Simulation summary

Compound & Space group & Functional & Modulus of rigidity [GPa] & Elastic modulus [GPa] & Poisson's ratio & Mass density [g/cc] & Modulus of hydrostatic compression [GPa] & Universal anisotropy factor A_U & expt. \\
\hline
GeZr & Cmcm & r²SCAN & 71.6 & 182 & 0.27 & 7.25 & 131 & 1.1 & - \\
H6LiN3Sn & P21/c & r2SCAN+rVV10 & 6.2 & 16.2 & 0.30 & 2.49 & 12.5 & 2.0 & - \\
Te2Zr & C2/m & r2SCAN+rVV10 & 34.2 & 87.1 & 0.28 & 7.19 & 61.5 & 0.49 & Te2Zr (P-3m1): density = 6.38 g/cm³ \\
LaNa3Te6Y2 & C2/m & r2SCAN+rVV10 & 20.4 & 50.7 & 0.24 & 4.96 & 32.2 & 0.51 & - \\
KF·4H2O & P21/c & r2SCAN+rVV10 & 6.1 & 16.8 & 0.38 & 1.51 & 22.6 & 0.45 & density = 1.45 g/cm³ \\
Pd4Sb3Sr2Y & P-4m2 & r²SCAN & 20.1 & 55.6 & 0.38 & 7.32 & 77.4 & 1.1 & - \\
GeSr2Zn3 & Pmm2 & r²SCAN & 28.3 & 70.2 & 0.24 & 4.91 & 43.8 & 0.23 & - \\
AsGaGeSr2 & P21/m & r2SCAN+rVV10 & 20.6 & 52.3 & 0.27 & 4.49 & 36.7 & 0.77 & - \\